Compound  Method  Valence-band edge of InN above that of Pb₃O₄ [eV]  Conduction-band edge of InN above that of Pb₃O₄ [eV]
film of InN(101̄0) on Pb₃O₄(110)  r²SCAN+rVV10 with HSE06 band edges  0.11  -0.94